Calculated properties

Within HSE06 hybrid DFT, O-site vacancy in an amorphous InGaZnO4 model cooled at 3 K/ps (sample #3 (168 atoms), Fermi level at the CBM, relative to ½O2) (remark: a learned potential made the glass; not checked against measurements) is found to have a lowest formation energy plus long-range migration barrier (charge +2) of 3.51 eV.
Within HSE06 hybrid DFT, V_O in a-In-Ga-O (In:Ga = 3:1) (sample mean, E_F at the conduction-band edge, referenced to ½O2) (remark: a learned potential made the glass; not checked against measurements) is found to have a lowest formation energy plus long-range migration barrier (charge +2) of 2.71 eV.
Within HSE06 (relaxed in HSE06), interstitial H in amorphous In-Ga-Zn oxide (In:Ga:Zn = 3:2:1) (174-atom sample no. 4, Fermi level at the conduction band minimum, against ½H2) (remark: a learned potential made the glass; the activation energy is too high, to judge by measurements) is found to have a lowest formation energy plus long-range migration barrier (charge +1) of 0.08 eV.